DFT results

When MoO2Cl2 adsorbed on a full inhibitor layer of trimethoxy(propyl)silane (bound by Si(nPr)(OMe)3 + H* → SiC5H13O2* + CH4O; 1.6 per nm²) on amorphous Ta2O5 with 4.7 OH per nm² (1.27 nm² cell) is calculated with optB88-vdW//r2SCAN+rVV10 (remark: not checked against measurements; one patch of a glass that a learned potential made; the slab has a lower form), the E_ads of the molecule (negative = bound) is -0.98 eV.